{"formula": "chalcopyrite SnMgP2", "xc": "r²SCAN", "calculated VBM–CBM gap [eV]": 1.76}